First-principles data

Q: What does r2SCAN+rVV10 give for Fm-3m Au(100) on P4/nmm LaOBr(001)?
A: The shortest distance across is 2.98 Å and the interface dipole is 0.862 eV.

Task: estimate the r2SCAN+rVV10 result for P-42_1c Pd4Se(001)/F-43m SiC(110).
Answer: shortest distance across 2.04 Å and interface dipole -0.675 eV

Task: estimate the r2SCAN+rVV10 result for Pm-3m LaAlO3(110)/Pn-3m SiC2N4(110).
Answer: shortest distance across 1.61 Å and interface dipole 0.0665 eV

Q: What does r2SCAN+rVV10 give for Fm-3m Al(110) on Cmcm Sr3Sn2O7(100), fit 2?
A: The shortest distance across is 1.77 Å and the interface dipole is 3.14 eV.